First-principles data

Calculations on In2Si2O7 in P21/c with r2SCAN+D3(BJ) yield a formation energy of -2.55 eV per atom. Calculations on ordered Mg0.5Zn0.5S0.25Te0.75 in Pmm2 with r²SCAN yield a formation energy of -0.89 eV per atom. Calculations on In4P3Te in Pm-3m with SCAN yield a formation energy of -0.03 eV per atom. Calculations on Yb2ScInO in P4/mmm with optB88-vdW yield a formation energy of -1.68 eV per atom. With r²SCAN, we obtain for RuPt2CuAl2 in P-4m2 a formation energy of -0.30 eV per atom. Calculations on ZnPb2S3 in Immm with LAK (remark: doubtful: it includes the strain energy of another functional's geometry) yield a formation energy of -0.69 eV per atom. Calculations on Zr2NbRh in P4/mmm with LDA+SOC (remark: doubtful: it includes the strain energy of another functional's geometry) yield a formation energy of -0.38 eV per atom. With r²SCAN, we obtain for MgCa3O4 in Cmmm a formation energy of -3.10 eV per atom.